{"formula": "α-cristobalite SiO2(101) with 4.9 single silanols per nm²", "case": "reaction O-SiMe3* + ZnEt2 → O-ZnEt* + SiMe3Et (inhibitor's displacement; following O-H* + SiMe3(NMe2) → O-SiMe3* + HNMe2; the grafted Si is bonded to one O of the surface), 1.63 nm² cell", "xc": "ωB97M-V//r2SCAN+rVV10", "remark": "not checked against measurements", "activation barrier (from the adsorbed state) [eV]": 1.97, "transition-state energy (relative to the separated reactants) [eV]": 1.22, "reverse barrier (from the adsorbed products) [eV]": 1.71, "overall barrier (largest rise from any state to a later one, desorption included) [eV]": 1.97}
{"formula": "Si(111):H (1 H per top Si)", "case": "etch step (*Si)Ge(OH)3 + HF(g) → *SiH + GeF(OH)3(g) (HF breaking the last Ge-Si back bond), 1.15 nm² surface cell", "xc": "HSE06-D3(BJ)//r2SCAN+rVV10 with a ωB97M-V cluster correction", "remark": "r2SCAN+rVV10 missed its lab check on barriers", "activation barrier (from the adsorbed state) [eV]": 2.24, "transition-state energy (relative to the separated reactants) [eV]": 1.70, "reverse barrier (from the adsorbed products) [eV]": 1.98}
{"formula": "Si0.5Ge0.5(100)-(2×1), with one F on each dimer atom", "case": "etch step (*Si)2GeF2 → the surface without it + GeF2(g) (GeF2 leaving; once the site has reacted with 1 F2), at a site where one Ge atom starts bonded to F at 1.72, F at 1.77, Si at 2.39, Si at 2.40 Å, 1.22 nm² cell", "xc": "HSE06-D3(BJ)//r2SCAN+rVV10", "remark": "r2SCAN+rVV10 missed its lab check on barriers; one random arrangement of the alloy", "activation barrier [eV]": 2.10, "reverse barrier (from an intermediate) [eV]": 1.66, "overall barrier (largest rise from any state to a later one, desorption included) [eV]": 2.53}